When Si2GeC (P-4m2) is calculated with AM05 (remark: doubtful: it includes the strain energy of another functional's geometry), the mixing energy relative to SiC and SiGe in the F-43m structure is 414.1 meV atom⁻¹.
When the P_i^× defect in Ga2PAs (R3m) (periodic cell with 32 atoms) is calculated with PBEsol, the theoretical largest gap near EF is 0.465 eV and the theoretical gap between the highest occupied and lowest unoccupied levels is 0.000 eV. When undoped GaP0.5As0.5 (alloy, F-43m) is measured, the band gap is 2.05 eV.
When the S_Se^× defect in Pb4SSeTe2 (P-1) (32-atom cell, μi = μi(pure element)) is calculated with PBE, the ΔEf is 0.08 eV.
We ran PBE on CsKNO8I (I-4m2) (remark: doubtful: the average over energy may be far from the value at the Fermi level itself, and can even change the other way) and found that its density of states within about 0.4 eV of the Fermi energy is 0.639 states/eV per atom.
We ran PET-OMat-S (machine-learned potential) on the InGa2Sb2As(11-20) surface (P3m1) (film thickness 4.3 Å) and found that its surface energy σ is 0.30 J/m2.
When the v_Ta^× defect (site 1 of 2) in NaLiTa2O6 (R3) (40-atom cell, μi = μi(pure element)) is calculated with PBE (remark: doubtful), the ΔEf is 17.93 eV.
When the v_I^× defect (next to 3 Mg) in a sheet of CaMg2I6 (27-atom cell, μi = μi(pure element)) is calculated with PBE (remark: doubtful: it includes the strain energy of another functional's geometry), the ΔEf is 3.78 eV.
We ran PBE on the Mg_Al defect in AlAs (1 out of 16) and found that its theoretical largest gap near EF is 1.444 eV and its theoretical gap between the highest occupied and lowest unoccupied levels is 0.000 eV. Experiment gives undoped AlAs (F-43m) a band gap of 2.2 eV (0 K).